The reaction GeCl3* → GeCl2* + Cl* (decomposition of an adsorbed fragment; the group's Cl moves to a surface Si atom that is two bonds from its site, and its Ge atom bonds to a surface Si atom that is two bonds from its site) at the two atoms of one dimer (Si-GeCl3 and Si-Cl) on Si(001)-(2×1) with no spectator adsorbates around the reaction site (periodic surface cell, 2.36 nm²) was studied in HSE06-D3(BJ)//r²SCAN+rVV10 (remark: r2SCAN+rVV10 missed its lab check on barriers; may be too high, as neighbouring dimers tilt alike at a saddle; the path was followed in a higher electronic state; the surface rearranged as it relaxed), where its activation barrier (from the start of the path) equals 0.35 eV and its reverse barrier equals 1.33 eV.